Li6Pb4TaNbN8 (space group C2)
functional: PET-MAD-S 1.6 (machine-learned potential)
bulk modulus: 49 GPa

ScAg2SbS4 (space group P2/m)
functional: PBEsol
remark: doubtful: the gap is so narrow that the bands may be crossed or inverted
theoretical band gap: 0.11 eV

Cd2SnGeAs4 (space group Aem2)
functional: PBEsol
energy relative to the I-42m order: -2.943 meV/atom

SnCsI2Br (space group Pmmm), initial structure: P21/m
functional: optB86b-vdW
remark: doubtful: it includes the strain energy of another functional's geometry
energy relative to the Pmmm structure: 0.020 meV/atom

Au2Rh3IrLa4 (space group Cm), +1.5% uniaxial strain parallel to [100]
functional: r²SCAN+SOC
density of states within about 0.2 eV of the Fermi level: 0.611 states/eV per atom

Mo2Hf3C2N3 (space group R3m)
functional: SevenNet-l3i5 (machine-learned potential)
volume: 11.4 Å³ per atom

Cu5Al4 (space group I4/mmm)
functional: LDA
density of states within about 0.2 eV of the Fermi level: 0.335 states/eV per atom

C16H15 (space group P-1)
functional: rVV10
theoretical smallest direct gap: 1.022 eV